PET-MAD-S 1.6 (machine-learned potential) predicts that HgZnSSe (P3m1) (-0.8% biaxial strain in the (0001) plane) has an energy relative to the unstrained cell of 0.942 meV/atom and a mean in-plane stress, positive in tension of -0.776 GPa.

rev-vdW-DF2 gives GeBiSbTe4 (No. 160) (under biaxial strain of -2% in the (0001) plane) an energy relative to the unstrained cell of 5.679 meV/atom and a mean in-plane stress, positive in tension of -1.432 GPa.

PET-OMAD-S (machine-learned potential) predicts that ScHfMo2Ga2 (No. 38) (uniaxial strain ε = -1.5% along [010]) has an energy relative to the unstrained cell of 2.154 meV/atom and a uniaxial stress, positive in tension of -2.693 GPa.

rev-vdW-DF2 gives Rb4PtPdF12 (R-3m) (-1.6% biaxial strain in the (0001) plane) an energy relative to the unstrained cell of 1.262 meV/atom and a mean in-plane stress, positive in tension of -0.713 GPa.